First-principles data

Formula & Symmetry & System & Theory & Softest optical mode frequency at q = 0 (negative if unstable) [1/cm] \\
\hline
Au$_{2}$PdSn$_{3}$ & #167 & - & GGA-PBEsol & 42.17 \\
A-type O$_{3}$Y$_{2}$ & - & ε$_{biax}$ = -2% in the (10-10) plane & CHGNet 0.3.0 (machine-learned potential) & 125.1 \\
δ-AuSn & #194 & ε$_{biax}$ = -1.5% in the (11-20) plane & GGA-PBEsol & 51.82 \\
LaLuO$_{3}$ & #156 & ε$_{biax}$ = +1.6% in the (0001) plane & MACE-MPA-0 (machine-learned potential) & 79.95 \\